{"formula": "BaPbTi₂O₆", "sg": "P4mm", "xc": "r2SCAN", "ΔHf [eV per atom]": -2.98}
{"formula": "Pt/Pd(111) at −1% strain", "xc": "RPBE", "minimum exchange energy with the second layer [eV]": -0.01, "OH adsorption energy minus the scaling prediction [eV]": 0.27, "dissolution potential U_diss [V]": 1.17}
{"formula": "K₂LiAlCl₆", "sg": "P3̄m1", "xc": "evGW0 from r2SCAN", "Eg^dir (evGW₀) [eV]": 8.26}
{"formula": "BeAl₂S₄", "sg": "I4̄", "xc": "r2SCAN", "mean atomic volume [Å^3/atom]": 19.1}